Computed values

Calculations on ordered LaRh2Ge1.5Si0.5 in P-4m2, No. 115 with vdW-DF3-opt2 yield a density of states within about 0.4 eV of the Fermi energy of 0.620 states/eV per atom.
With r²SCAN, we obtain for Ca2Au3Zn4Sn in P-4m2 a density of states within about 0.4 eV of the Fermi energy of 0.382 states/eV per atom.
Calculations on HfPtSe3Te in P1, No. 1 with r²SCAN (remark: doubtful: the average over energy may be far from the value at the Fermi level itself, and can even change the other way) yield a density of states within about 0.4 eV of the Fermi energy of 0.214 states/eV per atom.
With HSE06, we obtain for a neutral Ru interstitial in LaRuIn5 in P4/mmm (28-atom cell) a density of states within about 0.4 eV of the Fermi energy of 0.351 states/eV per atom.
With PBEsol, we obtain for a neutral Ni vacancy (VNi) (site 1 of 3) in CoPtNi3Al3 in Pm, No. 6 (24 atoms/cell) a density of states within about 0.4 eV of the Fermi energy of 0.620 states/eV per atom.
With optB88-vdW, we obtain for Sb substituting for S (site 1 of 7) in Ta2Sn2S7Se in P3m1 (1 in 28) a density of states within about 0.4 eV of the Fermi energy of 0.351 states/eV per atom.
With MS-PBEl, we obtain for V3Al2C in P4132 a density of states within about 0.4 eV of the Fermi energy of 0.499 states/eV per atom.
Calculations on substitutional Zr on the Sc site (ZrSc) in Y5Sc4In4 in P-1, No. 2 (1/8 substitution) with r²SCAN yield a density of states within about 0.4 eV of the Fermi energy of 0.933 states/eV per atom.
Calculations on substitutional Ga on the Zn site (GaZn) (6-fold site) in SrZn5 in P6/mmm, No. 191 (1/30 substitution) with PBEsol yield a density of states within about 0.4 eV of the Fermi energy of 0.364 states/eV per atom.
With r2SCAN+D3(BJ), we obtain for Hf4S3Se3Te2 in Cm (remark: doubtful) a density of states within about 0.4 eV of the Fermi energy of 0.148 states/eV per atom.
With optB88-vdW, we obtain for Co2PtCu4Al3 in P3m1, No. 156 a density of states within about 0.4 eV of the Fermi energy of 0.775 states/eV per atom, a DOS spin polarization near E_F of -40.45 % and a largest single-site spin moment (m_max) of 0.986 μB.
With SOGGA, we obtain for O substituting for S in rock-salt ScS in Fm-3m (1 in 16) a density of states within about 0.4 eV of the Fermi energy of 0.517 states/eV per atom.
With HSE06, we obtain for a neutral Y vacancy (VY) (next to 12 Ni and 4 Y) in Y3HfNi8 in R3m, No. 160 (36 atoms/cell) a density of states within about 0.4 eV of the Fermi energy of 0.478 states/eV per atom.
With r²SCAN, we obtain for a neutral Ga-on-In antisite (site 1 of 4) in In4Ga2N5As in P1 (24-atom cell) a density of states within about 0.4 eV of the Fermi energy of 0.070 states/eV per atom.
Calculations on Zr6C3O2 in C2/m, No. 12 with HSE06 yield a density of states within about 0.4 eV of the Fermi energy of 0.246 states/eV per atom.
Calculations on neutral antisite Sb on the Pd sublattice (SbPd) (site 3 of 3) in ordered LaPd2Sb1.5As0.5 in P-4m2, No. 115 (30 atoms/cell) with r²SCAN yield a density of states within about 0.4 eV of the Fermi energy of 0.422 states/eV per atom.